Calculated properties

compound, space group, theory, constant-volume specific heat capacity at 298 K [kJ/(kg K)]
RbInSe2O6, "Pnma, orthorhombic", r2SCAN, 0.429
beta-ferrous sulphate, -, r2SCAN+U, 0.644
Na3Ni(CO3)(PO4), P21/m, r2SCAN+U, 0.797
Ba4Gd2Cd3S10, Cmc21, r2SCAN+rVV10, 0.293
Ag2SrBaS2F2, "P4mm, tetragonal", r2SCAN, 0.347
Ba2GeSi3O10, P21, r2SCAN, 0.461
K2BeF4 (dipotassium tetrafluoroberyllate), "Pnma, orthorhombic", r2SCAN, 0.870
W3Sc2Ba6O18, "R-3m, rhombohedral", r2SCAN, 0.331